At the PBE+D3(BJ) level, Bi substituting for Te (site 3 of 3) in HfSeTe (P3m1) (16.7% Bi) shows a unit-cell parameter a of 3.762 Å, a unit-cell parameter c of 19.39 Å, an average bond length at the dopant site (3 nearest neighbors) of 3.118 Å and a change in average atomic volume of -0.482 %.

At the PET-OMAD-S (machine-learned potential) level, Cu5AuSn2 (Amm2) shows a formation energy from the elements of -0.02 eV atom⁻¹.

At the MACE-MPA-0 (machine-learned potential) level, the neutral Cl vacancy (V_Cl) (site 1 of 3) in ordered K0.2Na0.8Cl (#12) (30-atom cell, from the pure elements) shows a formation energy E_f of 3.92 eV.

At the GGA-PBEsol level, the (11-20) surface of CuInSSe (P3m1) (6.0 Å film) shows a mean nearest-neighbour distance of 2.373 Å, a distance between the top and bottom atomic planes of the slab of 4.568 Å and a shortest interatomic distance of 2.327 Å.

According to optB88-vdW, a La2PtAu(010) slab (#38) (7.9 Å film) has an E_surf of 1.31 J m⁻².

At the LDA level, a SrZrAg2Ga2(100) slab (#44) (8.6 Å film) shows a calculated E_gap of 0.00 eV.

According to GGA-PBEsol, RbK2AuO (#123) has a θ_D from elastic constants of 179.4 K.

According to PET-OMat-S (machine-learned potential), PtNiGeSi (#4) has a formation energy from the elements of -0.32 eV atom⁻¹.